DFT results

Within PBEsol, TiNiSi (F-43m, cubic) is found to have a cell parameter a of 5.517 Å, a density ρ of 5.327 g/cm³, an average nearest-neighbor distance of 2.389 Å and a mean Si–neighbor distance (4 nearest neighbors) of 2.389 Å. Within PBEsol, NbSiC2 (R3m, rhombohedral) is found to have a cell parameter a of 3.185 Å and a unit-cell edge length c of 16.59 Å. Within PBE, InAl2N3 (Cm, monoclinic) is found to have a cell parameter a of 12.06 Å, a b lattice parameter of 3.254 Å and a unit-cell edge length c of 7.745 Å. The Si_Al defect in strontium aluminum tantalate (C2/m, monoclinic) (1 in 4) was studied in PBEsol, where its cell parameter a equals 9.493 Å, its b lattice parameter equals 5.475 Å, its unit-cell edge length c equals 5.475 Å, its ⟨dNN⟩ (dopant site, 6-fold coordination) equals 1.819 Å and its relative change in mean atomic volume equals -1.173 %.